{"formula": "CsRh2As2", "sg": "I4/mmm", "case": "r2SCAN structure", "xc": "PBEsol + Boltzmann transport with a constant mean free path", "remark": "the same calculation in r2SCAN missed its lab check; so anisotropic that a polycrystal's value can lie far from the mean", "ordinary RH (B ∥ a, B → 0, 295 K) [×10⁻¹⁰ m³/C]": -7.69, "weak-field ordinary Hall constant at 295 K for a c-axis field (positive if hole-like) [×10⁻¹⁰ m³/C]": -9.02, "ordinary ⟨RH⟩ (295 K, B → 0, orientation average) [×10⁻¹⁰ m³/C]": -8.13}
{"formula": "beta-Si3N4", "case": "substitutional Er on the Si site, N_defect = 1e20 cm^-3, charge state -1, free-carrier scattering omitted", "xc": "r2SCAN + T-matrix and Boltzmann transport", "remark": "this method missed its lab check on dopants that give free carriers; this method makes the pure crystal's conductivity far too high", "mean phonon-defect scattering rate at 2 THz (mass perturbation only) [ns⁻¹]": 4.9, "mean phonon-defect scattering rate at 3 THz (mass perturbation only) [ns⁻¹]": 61, "mean phonon-defect scattering rate at 4 THz (mass perturbation only) [ns⁻¹]": 280, "mean phonon-defect scattering rate at 6 THz (mass perturbation only) [ns⁻¹]": 160, "mean phonon-defect scattering rate at 8 THz (mass perturbation only) [ns⁻¹]": 85, "mean phonon-defect scattering rate at 12 THz (mass perturbation only) [ns⁻¹]": 70}
{"formula": "polar orthorhombic ZrO2 (space group 29) with cation-site Be at 3.12% and compensating O vacancies on 1.56% of the O sublattice", "case": "(001) film, 0% biaxial strain, Zr31BeO63 SQS cell, single domain, axis 1 = long axis, axis 3 ∥ P (fluorite reference)", "xc": "r²SCAN", "remark": "not checked against measurements", "stiffness tensor element c44 [GPa]": 77, "stiffness tensor element c55 [GPa]": 59, "stiffness tensor element c66 [GPa]": 106}
{"formula": "clean silicon (100) surface with p(2×2) dimer buckling", "case": "band of the antisymmetric Si-C stretch of CH3 bonded to Si (mixed with the rock of CH3 bonded to Si; one mode per cell) at the reacting site after the step SiMe3(NMe2) → SiMe3* + NMe2*, simulation cell of 1.2 nm²", "xc": "PBEsol", "remark": "the product may have lower forms", "average length of the stretching bonds [Å]": 1.880}
{"formula": "HfO2(-111) (monoclinic, fluorinated, F coverage 18.3 nm⁻²)", "case": "intact adsorbed hexafluoroacetylacetone (enol), surface concentration Γ = 0.76 nm⁻²", "xc": "r2SCAN on r2SCAN+rVV10 geometries", "remark": "the surface is metastable, as it has a lower form; a bond of the surface opens", "vacuum level (VL) shift due to the adsorbate, referenced to the adsorbate-free surface [eV]": -0.58}
{"formula": "isolated slab with 6 metal-atom layers built from bulk P21/c HfO2 in the (-111) orientation", "case": "bare, defects per 44 Å²: 2 Gd on Hf and 1 V_O, dopant position: cation layer 1 (surface)", "xc": "r2SCAN on r2SCAN+rVV10 geometries", "remark": "the same calculation in r2SCAN+rVV10 missed its lab check", "dopant segregation energy relative to the middle of the slab (negative = favorable) [eV per Gd]": -1.256}
{"formula": "reaction Co(acac)2* → Co(CH3C(O)CHC(CH2)O)(acac)* + H* on Co/Si-terminated CoSi(100)", "case": "acac: acetylacetonate", "xc": "optB88-vdW//rev-vdW-DF2", "remark": "the same calculation in rev-vdW-DF2 missed its lab check", "reaction barrier measured from the adsorbed reactant [eV]": 0.72, "TS energy vs. gas-phase reactant [eV]": -2.31}
{"formula": "Si42C10O64 model of amorphous silicon oxycarbide containing 9 at.% carbon and no hydrogen", "case": "reaction Si-C + H2O → Si-OH + H-C of one molecule with one Si-C bond, lowest identified by screening such bonds", "xc": "r2SCAN+rVV10", "remark": "barely checked against measurements; the glass is a bond-switching model; probably about 0.2 eV too low, to judge by coupled cluster on molecules", "transition-state energy relative to the gas-phase molecule and pristine glass [eV]": 0.30}
{"formula": "the gas-phase dissociative ionization e⁻ + NbO2Cl → NbO2⁺ + Cl + 2 e⁻", "xc": "PBE0-D3(BJ)//ωB97X-D3(BJ)", "remark": "not checked against measurements", "thermodynamic energy threshold E_thr at 0 K [eV]": 12.56}
{"formula": "Ruddlesden-Popper form of Sr2HfO4", "case": "P42/ncm, zero stress, ideal RP cell axes, a ≤ b", "xc": "PBEsol on r2SCAN+rVV10 geometries", "remark": "not checked against measurements", "average Born effective charge of Sr along the a axis [e]": 2.36, "site-averaged b-axis Born effective charge of strontium [e]": 2.36, "average Born effective charge of Sr along the c axis [e]": 2.63, "average Born effective charge of Hf along the a axis [e]": 5.66, "site-averaged b-axis Born effective charge of hafnium [e]": 5.66, "average Born effective charge of Hf along the c axis [e]": 4.93}
{"formula": "reaction Mo(CH2CHCH2)Cp(CO)* → MoCp(CO)* + CH2CHCH2* on Mo(321)", "xc": "r2SCAN+rVV10//rev-vdW-DF2", "remark": "the same calculation in rev-vdW-DF2 missed its lab check", "reaction barrier measured from the adsorbed reactant [eV]": 0.54}
{"formula": "tetragonal (P42/nmc) ZrO2 with Gd on 6.25% of the cation sites and compensating vacancies on 1.56% of the O sites", "case": "clamped to the polar phase's (111) plane at +2% biaxial strain, in its own lowest orientation, one quasi-random Zr30Gd2O63 cell", "xc": "r2SCAN+rVV10", "remark": "not checked against measurements; the tetragonal cell is distorted, and is tetragonal only on average", "ε∞ (mean)": 4.99}
{"formula": "bare (111)-oriented iridium surface", "case": "O atom (bonded to H and C) of intact adsorbed acetic acid, surface concentration Γ = 0.98 nm⁻²", "xc": "r2SCAN ΔSCF on r2SCAN+rVV10 geometries", "O 1s binding energy (referenced to the Fermi level, calibrated to one measured line) [eV]": 533.11}
{"formula": "α-Al2O3", "sg": "R-3c", "case": "Mg on Al's site next to interstitial H, charge 0, C1 symmetry", "xc": "r²SCAN", "bond length r(H–O) in the defect centre [Å]": 0.998, "H...O separation between the hydrogen of the defect and the closest acceptor it points towards [Å]": 1.716, "total spin moment m_spin [μ_B]": 0}
{"formula": "ZnO", "case": "substitutional Li on the Zn site, N_defect = 1e20 cm^-3, charge state -1, free-carrier scattering omitted", "xc": "PBEsol (partly with r2SCAN force constants) + T-matrix and Boltzmann transport", "remark": "the same calculation in r2SCAN missed its lab check on dopants that give free carriers; the defect's scattering is probably a little low; the longest shear waves are probably too slow", "mean phonon-defect scattering rate at 0.5 THz (force-constant perturbation only) [ns⁻¹]": 0.0061, "mean phonon-defect scattering rate at 1 THz (force-constant perturbation only) [ns⁻¹]": 0.10}
{"formula": "one Cl-for-Al substitution 5.3 Å deep in Al3Ta(110) with Al termination", "xc": "rev-vdW-DF2", "remark": "this method missed its lab check on pure metals", "E_sub (Cl from HCl(g) − ½H2(g), Al to Al(s)) [eV]": 3.50}
{"formula": "aqueous Ti-O scission with the HF/H3O⁺ pair as the etchant (TiF3-OTi(OH)3 cluster for TiO2)", "case": "reactants plus 3 explicit H2O, preformed etchant complex conc. 1 M, incoming group attaches to the metal first", "xc": "LC-ωPBE-D3(BJ)/SMD//B3LYP-D4", "remark": "this method missed its lab check; includes the metal's uptake of water; the metal may hold too few waters; forms with a further bridge, which can be much lower, were left out", "ΔG of the reactant complex vs. separated reactants (25 °C) [kJ mol⁻¹]": -30.9, "Gibbs free energy of the first transition state (Ti-F bond formation and H transfer) relative to the separated reactants at 25 °C [kJ mol⁻¹]": -14.0, "ΔG(INT) relative to isolated reactants (bond unbroken, new metal-bound group other than H₂O, T = 25 °C) [kJ mol⁻¹]": -65.6, "G_rel(TS2) at 25 °C (Ti–O bond rupture, isolated reactants = 0) [kJ mol⁻¹]": -31.6, "Gibbs free energy of the product complex relative to the separated reactants at 25 °C [kJ mol⁻¹]": -45.4}
{"formula": "Ru(dmbd)(CO)3 adsorbed on Ru(0001)", "case": "dmbd: 2,3-dimethylbutadiene", "xc": "detailed balance with unit sticking on rev-vdW-DF2", "remark": "this method missed its lab check on binding energies; a ligand is bound by another atom than usual; some starts fell apart, so it may be short-lived", "log10(k_des/s⁻¹) at 200 °C": -20.1, "log10(k_des/s⁻¹) at 300 °C": -13.1, "log10(k_des/s⁻¹) at 400 °C": -8.2}
{"formula": "hydrogen-passivated Si0.5Ge0.5(100)-2×1 surface (one H on each dimer atom)", "case": "C atom (in C3H7O; bonded to H, O and 2 C) of reacted acetone (turned into C3H7O (with H from the slab, on Si)), surface concentration Γ = 0.82 nm⁻²", "xc": "r2SCAN ΔSCF on r2SCAN+rVV10 geometries", "remark": "not checked against measurements; one random arrangement of the alloy; other products may be lower", "core-level C 1s binding-energy shift (relative to C bonded to O and 2 C in gaseous acetone) [eV]": -2.78, "initial-state part of the C 1s shift (relative to C bonded to O and 2 C in gaseous acetone) [eV]": -0.56, "final-state (screening) part of the C 1s shift (relative to C bonded to O and 2 C in gaseous acetone) [eV]": -2.22}
{"formula": "As–Xe pair (neutral atoms, isolated)", "case": "state: lowest found, energy reference: free atoms", "xc": "scalar-relativistic CCSD(T)", "remark": "not checked against measurements", "pair interaction energy at an interatomic distance of 1.4 Å [eV]": 47.86, "pair interaction energy at an interatomic distance of 1.5 Å [eV]": 33.34, "pair interaction energy at an interatomic distance of 1.6 Å [eV]": 23.22, "pair interaction energy at an interatomic distance of 1.8 Å [eV]": 11.36, "pair interaction energy at an interatomic distance of 2 Å [eV]": 5.767, "pair interaction energy at an interatomic distance of 2.2 Å [eV]": 3.210}
{"formula": "wurtzite GaN with Li on 2.08% of the cation sites and Zr on 4.17% of the cation sites", "case": "stress-free, one quasi-random Ga45Zr2LiN48 cell", "xc": "r²SCAN", "remark": "not checked against measurements", "κ⊥ (static, perpendicular to c, fixed strain)": 10.00, "static dielectric constant parallel to c at constant strain, ε∥^S": 11.35}
{"formula": "RuO4 on α-quartz SiO2(0001) with 9.7 geminal silanols per nm²", "case": "molecular adsorbate, areal density 0.70 nm⁻²", "xc": "RPA@PBEsol//r2SCAN+rVV10", "remark": "not checked against measurements", "Ead (negative values indicate attraction to the surface) [eV]": -0.27}
{"formula": "gas-phase reaction Ti(NMe2)4(SMe2) → Ti(NMe2)4 + Me2S", "xc": "PBE0-D3(BJ)", "remark": "not checked against measurements; a ligand is only loosely held", "BDE at 298 K [kJ mol⁻¹]": 18.6, "ΔS of reaction at T = 298 K and p = 1 bar [J/(mol K)]": 152}
{"formula": "amorphous In-Ga-Zn-O (In:Ga:Zn = 2:3:1)", "case": "In atom (bonded to 5 O; to 6 O without the defect; 2.26 Å from the defect) at an O vacancy (charge 0; the missing O was bonded to 1 In and 2 Ga; nearest metals Ga at 1.5 Å, Ga at 1.5 Å, In at 2.3 Å, Ga at 2.7 Å and Ga at 3.5 Å)", "xc": "r²SCAN", "remark": "such values missed their lab check, which had only other elements; a learned potential made the glass", "C_Q(¹¹⁵In) [MHz]": 357, "electric-field-gradient (EFG) asymmetry η": 0.14}
{"formula": "Cl-precovered Rh(111) (7.0 Cl per nm²) with adsorbed HCl", "case": "A = 1.01 nm²", "xc": "r2SCAN+rVV10//rev-vdW-DF2", "remark": "the same calculation in rev-vdW-DF2 missed its lab check on clean surfaces; the slab's lower magnetic state isn't used", "adsorption energy, with more negative values meaning stronger binding [eV]": -0.25}
{"formula": "C", "sg": "Fd-3m", "case": "slip by 1/2[1-10] on the (110) plane", "xc": "r²SCAN", "magnitude of the slip vector [Å]": 2.517}
{"formula": "[Cr(C2H3N3)(H2O)5]³⁺ complex in water", "case": "octahedral, quartet, ligand bound by 1 ring N, protonated at ring N; ligand, in any protonation state: 1,2,4-triazole", "xc": "B3LYP-D4/C-PCM with no outer waters", "highest vibrational wavenumber in the harmonic approximation [cm^-1]": 3788}
{"formula": "the reaction cyclo[CH(Si)CHCHCHCH]* → (Cp)* + Si* on Si-terminated C49-TiSi2(021) (axes a < c < b)", "xc": "optB88-vdW//rev-vdW-DF2", "remark": "the same calculation in rev-vdW-DF2 missed its lab check", "reaction barrier measured from the adsorbed reactant [eV]": 0.63}
{"formula": "the reaction MoNBr3* → MoBr3* + N* on Mo/N-terminated β-Mo2N(001)", "xc": "harmonic transition-state theory on rev-vdW-DF2", "remark": "this method missed its lab check on barriers; the barrier may be far too high, as the path may not begin at the reactant's lowest pose; a reactant or product has no intact minimum", "log10(kf/s⁻¹) at 200 °C": -2.6, "log10(kf/s⁻¹) at 300 °C": 0.1, "log10(kf/s⁻¹) at 400 °C": 2.1}
{"formula": "m-ZrO2", "case": "H interstitial neighboring the H interstitial, charge 0, atom: O with 3 Zr at 2.04 to 2.19 Å, 1.9 Å from the defect", "xc": "r²SCAN", "ground-state Bader charge of O [e]": -1.30, "defect-induced change in the Bader charge on oxygen [e]": 0.00}
{"formula": "t-PbTi0.917Zr0.083O3, 180° domain wall, (100) wall plane", "case": "180-site random alloy, single realization", "xc": "r2SCAN+rVV10", "remark": "not checked against measurements; the walls aren't all flat", "domain wall energy per unit area [mJ/m²]": 193, "average domain wall migration barrier per unit area for a one-step advance of a flat wall [mJ/m²]": 103}
{"formula": "O interstitial in amorphous In-Zn-O (In:Zn = 2:1)", "case": "charge -2, as an oxide ion, with O bonded to Zn at 1.94 Å, Zn at 2.00 Å, In at 2.12 Å, In at 2.26 Å", "xc": "r²SCAN", "remark": "a learned potential made the glass", "largest harmonic vibrational wavenumber with only the defect atoms free to move [cm^-1]": 583, "q_Bader of that O [e]": -1.30}